| Formula | System | Method | Remark | Result |
|---|---|---|---|---|
| reaction AlH(EtCp)* → AlH* + (EtCp)* on Al/Ir-terminated IrAl(110) | - | r²SCAN+rVV10//rev-vdW-DF2 | this method puts whole depositions too far uphill | ΔE_rxn (species adsorbed separately) 0.18 eV |
| reaction Me-amd* → CH3NC(CH2)NCH3* + H* on Si-terminated MnP-type RhSi(011) (axes b < a < c) | Me-amd: N,N'-dimethylacetamidinate | RPBE//rev-vdW-DF2 | not checked against measurements | ΔE_rxn (species adsorbed separately) 1.05 eV |
| bond-breaking step that turns adsorbed CHNC(CH3)NC into adsorbed CNC(CH3)NC plus hydrogen adatom on Co/Si-terminated CoSi(100) | - | r²SCAN+rVV10//rev-vdW-DF2 | not checked against measurements; the slab's lower magnetic state isn't used | ΔE_rxn (species adsorbed separately) 0.41 eV |
| I2* → 2 I* on the Si-terminated (111) surface of NiSi2 | - | r²SCAN+rVV10//rev-vdW-DF2 | not checked against measurements | ΔE_rxn (species adsorbed separately) -2.14 eV |
| elementary step BH2N(C(CH3)(NCH(CH3)2))(CH(CH3)2)* → BH2* + iPr-AMD* over Cu(111) | iPr-amd: N,N'-diisopropylacetamidinate | r²SCAN+rVV10//rev-vdW-DF2 | not checked against measurements | ΔE_rxn (species adsorbed separately) 1.01 eV |
| Al(CH3CH(CH2)CH3)Cl* → AlCl* + CH3CH(CH2)CH3* on the Al-terminated Al3Ti(110) surface | - | rev-vdW-DF2 | this method puts whole depositions too far uphill | ΔE_rxn (species adsorbed separately) 0.49 eV |
| the reaction CCO* → CO* + C* on Rh(111) | - | RPBE//rev-vdW-DF2 | not checked against measurements | ΔE_rxn (species adsorbed separately) -0.54 eV |
| hydrogen transfer from adsorbed SiH2CH3 to the Si-terminated (10-11) surface of hexagonal MoSi2 to form adsorbed SiHCH3 | - | RPBE//rev-vdW-DF2 | not checked against measurements | ΔE_rxn (species adsorbed separately) -0.42 eV |
| bond scission of adsorbed CH3C(C)CH2 that gives CH3C(C)CH* and H* on tungsten (110) | - | rev-vdW-DF2 | not checked against measurements | ΔE_rxn (species adsorbed separately) -0.56 eV |
| the reaction CH2C(O)O* → CH2CO* + O* on Pt(111) | - | optB88-vdW//rev-vdW-DF2 | not checked against measurements | ΔE_rxn (species adsorbed separately) 0.04 eV |
| bare ruthenium(0001) | reaction Ru(chd)(CO)3 → Ru(chd)(CO)2* + CO* (Ru(chd)(CO)3 = tricarbonyl(1,3-cyclohexadiene)ruthenium) at a full inhibitor layer of butanethiol (bound by BuSH → C4H9S* + ½ H2; 5.7 per nm²), less one molecule per cell,, surface cell area 1.57 nm² | optB88-vdW//r²SCAN+rVV10 | not checked against measurements; other bonds change too; the inhibitors move aside, over an unknown barrier | E(adsorbed products) − E(separated reactants) -1.03 eV |
| hydrogenated amorphous silicon-carbon alloy (a-SiC:H) with 42 at.% H (model composition Si40C44H60) | reaction Si-CH3 + H2 → Si-H + CH4 of one molecule with one Si-CH3 bond, lowest identified by screening such bonds | r²SCAN on r²SCAN+rVV10 geometries | the same calculation in r2SCAN+rVV10 missed its lab check on reaction energies; the glass is a bond-switching model | energy of reaction (referenced to the free gas and pristine glass, with the byproduct desorbed to the gas phase, negative when favorable) -0.69 eV |